Calculated properties

Formula  Space group  Method  Result
ZrTi5Zn2In4  I4mm  r2SCAN+SOC  volume per atom 18.2 A^3/atom
Al5PAs2Sb2  Imm2  r2SCANh  computed bandgap energy 1.74 eV